First-principles data

formula, symmetry, theory, remark, WGe₂–WAl₂ mixing energy (I4/mmm endmembers as reference) [meV/atom]
W2AlGe3, Amm2, TM, doubtful: it includes the strain energy of another functional's geometry, -74.18
Al₃W₂Ge, No. 38, TM, doubtful: it includes the strain energy of another functional's geometry, -30.72